Calculated properties

GGA-PBE run on Al5PAs3Sb (space group Imm2), +2.4% biaxial strain in the (001) plane finished: longest P bond length in the first coordination shell = 2.457 Å, strain component in the direction normal to (001) = -2.364 %
GGA-PBEsol run on Ga2AlP3 (space group Cc), +1.5% uniaxial strain along [001] finished: longest P bond length in the first coordination shell = 2.377 Å, mean transverse strain ε_trans = -0.354 %
GGA-PBEsol run on Al₅GaN₃P₃ (space group Cm), -1% isotropic strain within the (001) plane finished: longest P bond length in the first coordination shell = 2.456 Å, strain component in the direction normal to (001) = 0.812 %
GGA-PBE run on Ga₂AlP₃O₁₂ (space group C2), +1% uniaxial deformation along [010] finished: longest P bond length in the first coordination shell = 1.548 Å, mean transverse strain ε_trans = -0.185 %
GGA-PBEsol run on AlSbP₂Br₂ (space group P2/m), 3 GPa finished: longest P bond length in the first coordination shell = 2.115 Å, volume strain ε_V = -6.326 %
GGA-PBE run on CoWP (space group Pnma), -0.5% biaxial strain in the (001) plane finished: longest P bond length in the first coordination shell = 2.617 Å, strain component in the direction normal to (001) = 0.416 %
r²SCAN run on Zr₇P₄O₈ (space group P-1) finished: longest P bond length in the first coordination shell = 2.726 Å
GGA-PBE run on MnP-type FeP (space group Pnma), -1.5% biaxial strain in the (001) plane finished: longest P bond length in the first coordination shell = 2.568 Å, strain component in the direction normal to (001) = 0.990 %
GGA-PBE run on In4AlP5 (space group Imm2), at 8 GPa finished: longest P bond length in the first coordination shell = 2.502 Å, volume strain ε_V = -9.414 %
GGA-PBEsol run on ordered NiP₀.₅As₀.₅ (space group Amm2), -0.5% isotropic strain within the (001) plane finished: longest P bond length in the first coordination shell = 2.368 Å, strain component in the direction normal to (001) = 0.562 %
GGA-PBE run on gallium aluminum phosphide Ga₅AlP₆ (space group Cm), -2% uniaxial deformation along [010] finished: longest P bond length in the first coordination shell = 2.385 Å, mean transverse strain ε_trans = 0.436 %
GGA-PBE run on Zn₃P₂O₈ (space group C2/c), +2.4% uniaxial deformation along [001] finished: longest P bond length in the first coordination shell = 1.585 Å, mean transverse strain ε_trans = -0.626 %